Calculated properties

Calculations on InLa4Te2Se in P2/m, monoclinic with r2SCAN+rVV10 yield a shear modulus of elasticity of 27.6 GPa, an elastic modulus (E) of 71.3 GPa, a Poisson's ratio of 0.29, a mass density of 6.35 g/cm³, a bulk modulus (K) of 56.7 GPa and a universal anisotropy index A^U of 3.2.
With r2SCAN+rVV10, we obtain for RbCs3H4 in I4/mmm, tetragonal a formation energy from the elements of -0.28 eV atom⁻¹.
With r2SCAN+rVV10, we obtain for Fr2LiYbCl6 in Fm-3m a site-projected magnetic moment of Yb of 0.88 μB.
Calculations on C8H4BrN2OTl in P2_1/c, monoclinic with r2SCAN+rVV10 yield an avg. Bader charge (Tl) of 0.79 e, an avg. Bader charge (C) of 0.19 e, an avg. Bader charge (O) of -0.71 e, an avg. Bader charge (N) of -0.90 e, an avg. Bader charge (H) of 0.08 e and an avg. Bader charge (Br) of -0.08 e.
With r2SCAN+U+rVV10, we obtain for Mn3SeI7 in P3m1, trigonal a free-carrier plasma frequency of 1.23 eV, a vF,rms of 1.66 ×10⁵ m/s, a resistivity–mean free path product (ρλ) of 62.6 ×10⁻¹⁶ Ω m², a lowest free-carrier plasma energy of 1.15 eV, a maximum Drude plasma frequency of 1.27 eV and a ρλ along the most favorable axis of 61.1 ×10⁻¹⁶ Ω m².
Calculations on TcIBr3 in Cc, monoclinic with r2SCAN+rVV10 yield a magnitude of the Tc spin magnetic moment with spin-orbit coupling of 1.93 μB.
With HSE06 hybrid DFT, we obtain for Bi5AuSr8 in I-4, tetragonal a theoretical electronic band gap of 1.03 eV.
Calculations on C15H9Cl2NO3 in P-1, triclinic with r2SCAN+rVV10 shifted to the HSE06 gap yield a theoretical absorption onset relative to the band gap of 0.20 eV, a direct-transition absorption onset at α = 10 × 10⁴ cm⁻¹ of 2.97 eV, a direct optical absorption coefficient α at λ = 589 nm of 0.00 per μm and a maximum theoretical PV efficiency for a 0.5-micrometer-thick absorber (direct absorption only) of 5.3 %.